First-principles data

| compound | symmetry | functional | result |
|---|---|---|---|
| PdPt₉Cu₂ | P4/mmm | r2SCAN | bulk resistivity times mean free path along the axis where the product is largest 8.91 ×10⁻¹⁶ Ω m² |
| CsLi₃Ca₄Br₁₂ | Im3̄ | HSE06 | computed smallest direct gap 5.90 eV; computed E_gap with SO coupling 5.69 eV |
| C₈H₂₄Cl₆N₂Re | Fm3̄m | HSE06 | computed band gap 3.3 eV |
| La₂PdZn₃Ga₄ | P4̄m2 | r2SCAN | spectral extent of optical hyperbolicity 0.00 eV; average imaginary part of the interband relative permittivity (800–2500 nm) 33 |
| MoO₂Br₂ | Cc | r2SCAN+rVV10 shifted to the HSE06 gap | computed absorption onset relative to the band gap 0.17 eV; threshold energy for direct absorption of 10 per micrometer 2.37 eV; coefficient of direct absorption for 589 nm light 0.00 per μm; ideal solar cell efficiency η (thickness L = 0.5 μm, direct absorption) 15.8 % |
| TbCoGe | Pnma | r2SCAN | PDOS(E_F) of terbium 5d orbitals per eV per atom of Tb 0.69; PDOS(E_F) of cobalt 3d orbitals per eV per atom of Co 1.15; PDOS(E_F) of germanium 4s orbitals per eV per atom of Ge 0.026; PDOS(E_F) of germanium 4p orbitals per eV per atom of Ge 0.41 |
| LaAlGe | P63/mmc | r2SCAN | spectral extent of optical hyperbolicity 0.00 eV; average imaginary part of the interband relative permittivity (800–2500 nm) 36 |
| TlCuMnS₂ | I4̄m2 | r2SCAN | formation energy from the elements -0.7 eV per atom |
| NaCa₂AcO₄ | I4/mmm | r2SCAN | electron density-of-states effective mass 1.2 m₀; effective density of states in the conduction band at room temperature 3.1e+19 cm⁻³; CB1–CB2 separation 0.00 eV; hole effective mass m_p* 0.77 m₀; density of states effective mass of holes 7.5 m₀; effective density of states at the valence band edge at room temperature 5.2e+20 cm⁻³ |
| ScHfNi₂Sn₂ | P3m1 | r2SCAN | main component V_zz of the EFG tensor at Sc -0.41 ×10²¹ V/m²; EFG asymmetry parameter η at the Sc site 0.00; absolute value of the nuclear quadrupole coupling constant of scandium 2.20 MHz; highest nuclear quadrupole resonance frequency of scandium 0.472 MHz; main component V_zz of the EFG tensor at Hf 0.23 ×10²¹ V/m²; EFG asymmetry parameter η at the Hf site 0.00 |
| Cs₃BP₂ | C2/c | HSE06 | computed band gap 2.5 eV |
| Na3Bi | Fm-3m | r2SCAN+rVV10 | ⟨q_Bader⟩(Na) 0.77 e; ⟨q_Bader⟩(Bi) -2.31 e |